Computed values

With HSE06, we obtain for a Si vacancy near the pseudomorphic Si0.5Ge0.5/Si(001) interface (distance into Si0.5Ge0.5 from interface 1: 2.1 Å, first coordination shell of 2 Ge and 2 Si) (remark: one site in one model) a net spin moment (charge state -1) of 1 μB, a shortest distance across the vacancy, Si-Ge (charge state -1) of 2.80 Å and a largest Hirshfeld spin of one atom, on Si (charge state -1) of 0.27 μB.